{"compound": "Pca2₁ Hf0.5Zr0.5O2 with 6.25% Sc on cation sites, compensated by vacancies on 1.56% of O sites", "system": "ε = -1% (biaxial), (001) film, Hf15Zr15Sc2O63 SQS supercell, uniform P reversal, oxygen moving across the cation planes via a Pbcm structure", "method": "r2SCAN meta-GGA", "remark": "not checked against measurements", "switching barrier [meV per formula unit]": 157.4, "energy of the reversed state relative to the start, with the dopants left in place [meV per formula unit]": 2.5, "spontaneous polarization (half the charge switched along c) [μC/cm²]": 67.1}
{"compound": "reaction Ta((CH3)3CN)(N(CH3)2)(NH3)* → Ta((CH3)3CN)(NH3)* + N(CH3)2* on N-terminated ε-TaN(10-11)", "method": "rev-vdW-DF2", "Ta-N distance in the transition state (breaking bond) [Å]": 3.37, "magnitude of the transition state's imaginary frequency (rigid slab) [cm-1]": 67, "net Bader charge on the adsorbate in the transition state [e]": -0.41, "zero-point correction to the forward barrier [eV]": -0.04}
{"compound": "diamond cubic elemental silicon", "system": "Pt–C complex (Pt_Si–C_i), charge +1, spin 1/2, about Cs symmetry, nucleus: Si with 1 C at 1.81 Å, 3 Si at 2.34 to 2.44 Å and 1 Pt at 2.45 Å, 1.81 Å from the atom with the most spin", "method": "PBEsol on HSE06 geometries", "net spin on the atom (in its Voronoi cell) [electrons]": 0.020}
{"compound": "CCHCHCC/Ru(10-15)", "method": "rev-vdW-DF2", "shortest bond from adsorbate C to surface Ru [Å]": 2.01, "longest C-C bond length within the adsorbate [Å]": 1.46, "longest C-H bond length within the adsorbate [Å]": 1.10}